## a-Si$_3$N$_4$ with an areal density of 4.3 per nm² for NH$_2$ and 4.3 per nm² for NH, reaction N-H* + TaCl5 → N-TaCl4* + HCl, 1.16 nm² periodic slab, gas held at 10 Pa
transition-state theory on HSE06-D3(BJ)//r2SCAN+rVV10 results
remark: r2SCAN+rVV10 missed its lab check on sticking probabilities; its edge-sharing tetrahedra may be unusually reactive; one patch of a glass that a learned potential made; the adsorbed by-product has given its proton to another atom; the slab has a lower form
log10 of the reverse rate constant in s⁻¹ (250 °C): 7.5

## clean (001) surface of C54-TiSi$_2$, reaction HfCl4 → HfCl3* + Cl* at a full inhibitor layer of butanal (bound by butanal → C4H7O* + H*; 3.8 per nm²), less one molecule per cell,, 1.57 nm² periodic slab, gas held at 10 Pa
transition-state theory on r2SCAN+rVV10 results
remark: not checked against measurements; other bonds change too; the inhibitors move aside, over an unknown barrier; the slab has a lower form; with estimated vibrations
log10 of the reverse rate constant in s⁻¹ (250 °C): 12.3
log10 of the forward rate per site in s⁻¹, ignoring the reverse reaction (250 °C): 4.1

## clean (0001) facet of Ru, reaction HfCp(NMe2)3 → C11H22HfN3* + H* (by C-H scission; HfCp(NMe2)3 = (cyclopentadienyl)tris(dimethylamido)hafnium) at a full inhibitor layer of acetic acid (bound by AcOH → C2H3O2* + ½ H2; 7.6 per nm²), less one molecule per cell,, 1.57 nm² periodic slab, gas held at 10 Pa
transition-state theory on optB88-vdW//r2SCAN+rVV10 results
remark: not checked against measurements; a product has no bond to the surface, and might desorb; with estimated vibrations
log10 of the reverse rate constant in s⁻¹ (250 °C): 8.5

## amorphous HfO$_2$ with 6.7 OH per 100 Å² of surface, reaction O-H* + HfCp(NMe2)3 → O-Hf(C5H5)(NMe2)2* + HNMe2 (HfCp(NMe2)3 = (cyclopentadienyl)tris(dimethylamido)hafnium) at a full inhibitor layer of acetic acid (bound by AcOH + OH* → C2H3O2* + H2O; 6.7 per nm²), less one molecule per cell,, 1.19 nm² periodic slab, gas held at 10 Pa
transition-state theory on ωB97M-V//r2SCAN+rVV10 results
remark: not checked against measurements; a surface atom is drawn up, over an unknown barrier; from a constrained structure, not a true saddle; one patch of a glass that a learned potential made; other bonds change too; the top may be a constrained point on the way into the layer; with estimated vibrations
log10 of the reverse rate constant in s⁻¹ (250 °C): -10.0

## clean (110) facet of Mo, reaction Ru(EtCp)2 → C14H17Ru* + H* (by C-H scission; Ru(EtCp)2 = bis(ethylcyclopentadienyl)ruthenium) at a full inhibitor layer of aniline (bound by aniline → C6H6N* + ½ H2; 2.6 per nm²), 1.54 nm² periodic slab, gas held at 10 Pa
transition-state theory on r2SCAN+rVV10 results
remark: not checked against measurements; a product has no bond to the surface, and might desorb; an unconfirmed saddle; other bonds change too; with estimated vibrations
log10 of the reverse rate constant in s⁻¹ (250 °C): -1.9

## bare W(110), reaction HfCp(NMe2)3 → C11H22HfN3* + H* (by C-H scission; HfCp(NMe2)3 = (cyclopentadienyl)tris(dimethylamido)hafnium) at a full inhibitor layer of 2,2,6,6-tetramethyl-3,5-heptanedione (enol) (bound by Hthd → C11H19O2* + ½ H2; 1.3 per nm²), 1.48 nm² cell, gas at 10 Pa
transition-state theory on r2SCAN+rVV10 results
remark: not checked against measurements; a product has no bond to the surface, and might desorb; with estimated vibrations
log10 of the reverse rate constant in s⁻¹ (250 °C): 9.3

## amorphous Al$_2$O$_3$ with 7.2 OH per 100 Å² of surface, reaction O-H* + MoO2Cl2 → O-MoO2Cl* + HCl at a full inhibitor layer of 2,2,6,6-tetramethyl-3,5-heptanedione (enol) (bound by Hthd + OH* → C11H19O2* + H2O; 1.8 per nm²), 1.11 nm² periodic slab, gas held at 10 Pa
transition-state theory on rev-vdW-DF2//r2SCAN+rVV10 results
remark: not checked against measurements; one patch of a glass that a learned potential made; the slab has a lower form; with estimated vibrations
log10 of the reverse rate constant in s⁻¹ (400 °C): 10.2

## bare TiN(100), reaction MoO2Cl2 → MoO2Cl2* (between the inhibitors) at a full inhibitor layer of aniline (bound by aniline → C6H6N* + ½ H2; 4.5 per nm²), 1.78 nm² cell, gas at 10 Pa
transition-state theory on rev-vdW-DF2//r2SCAN+rVV10 results
remark: not checked against measurements; from a constrained structure, not a true saddle; the top may be a constrained point on the way into the layer; with estimated vibrations
log10 of the reverse rate constant in s⁻¹ (400 °C): -9.7
log10 of the reaction probability per collision (400 °C): -12.9